First-principles data

Formula  Space group  System  Method  Density of states within about 0.4 eV of the Fermi energy [states/eV per atom]
hexagonal Ti4AgC3  P6_3/mmc, #194  Cu_{Ag} center, 25% Cu  r2SCAN+SOC  0.434